Simulation summary

## Ga₈N₂AsP₃Sb₂ (space group #5)
HSEsol results
remark: doubtful: it includes the strain energy of another functional's geometry
energy of mixing from Ga4NAs2Sb and Ga4NP2Sb in the I-42m structure: -0.187 meV/atom